Formula; Symmetry; Case; Method; Remark; Result
RhLaGe3; I4mm; -; DFT-PBEsol; -; E_form -0.8 eV atom⁻¹
CsHO; Cmc2_1; -; G0W0+BSE; -; "electron–hole binding energy of the lowest direct excitonic state 0.655 eV; refractive index at λ = 589 nm from the Bethe–Salpeter equation 1.718"
BaCu3O4; Cmmm; +4.5% uniaxial strain along [001]; sX-LDA; doubtful; largest single-site spin moment (m_max) 0.777 Bohr magnetons
CdHf5; P4/mmm; +2% [100] uniaxial strain, lateral dimensions fixed; r2SCAN+SOC; -; "density of states within about 0.2 eV of the Fermi energy 1.096 states/eV per atom; energy difference ΔE with respect to the unstrained lattice 4.687 meV per atom; uniaxial stress (tension positive) 3.378 GPa"